We ran rSCAN on PbCdTe$_{2}$ (P3m1) and found that its E$_{f}$ is -0.39 eV atom⁻¹.
When AuPbBi (Fddd) is calculated with MACE-MPA-0 (machine-learned potential), the E$_{f}$ is -0.05 eV atom⁻¹.